First-principles data

CuAu-type NaBi, (210) surface | r2SCAN+rVV10 | surface energy 0.46 J/m2